Computed values

## reduced-density amorphous InGaZnO$_{4}$ (ρ = 5.53 g cm⁻³), O atom (bonded to 2 Ga and 1 Zn; 3.31 Å from the defect) at interstitial H (charge -1; as H on metal; nearest metals In at 1.9 Å, In at 2.0 Å, Zn at 2.2 Å, Ga at 3.2 Å and Zn at 3.3 Å)
HSE06 on r²SCAN geometries results
remark: such values missed their lab check; a learned potential made the glass; usually not the lowest form at this charge
¹⁷O QCC (C_Q): 5.14 MHz